amorphous InGaZnO$_4$ (a-InGaZnO$_4$), Zn atom (bonded to 4 O; 2.79 Å from the defect) at interstitial H (charge -1; as a hydroxyl; nearest metals Zn at 2.3 Å, Ga at 2.5 Å, Zn at 2.8 Å, Ga at 2.9 Å and Ga at 3.2 Å)
functional: r²SCAN
remark: not checked against measurements; a learned potential made the glass; it may ionize in a larger cell; metals trap two of the electrons, and in HSE06 such forms are almost never as stable as charge +1; includes a lasting rearrangement of the glass; without the cell's charged background, about 0.2 eV higher per unit of positive charge; with the core hole its sign may differ
Zn 1s binding energy shift in the initial-state approximation, relative to the Zn mean in the pristine film: -0.01 eV
initial-state ΔBE(Zn 1s) vs. the same atom without the defect: -0.19 eV

a-SiO$_2$ with a surface OH coverage of 4.1 per nm², reaction O-[C3H9Si]* + SiH(NMe2)3 → O-SiH(NMe2)2* + [C3H9Si]NMe2 (SiH(NMe2)3 = tris(dimethylamino)silane) at a full inhibitor layer of (dimethylamino)trimethylsilane (bound by SiMe3(NMe2) + H* → SiC3H9* + C2H7N; 2.8 per nm²), 1.45 nm² surface unit cell
functional: r2SCAN+rVV10
remark: one patch of a glass that a learned potential made; the slab has a lower form
Bader charge of the reacting O atom at the transition state: -1.63 e
Bader charge of the reacting N atom at the transition state: -1.54 e

hcp Ru(0001) on both sides of 7 O atoms per nm², sequence from the lowest layer up, close-packed atomic rows parallel to each other
functional: LAK + Landauer transport
remark: the same calculation in r2SCAN missed its lab check on sharp joins of pure metals; an idealized interface; a lower structure may exist
specific resistance: 0.440 fΩ m²
mean probability of electron backscattering at the interface: 42.9 %
ballistic Landauer conductance per unit area: 0.9753 ×10¹⁵ S/m²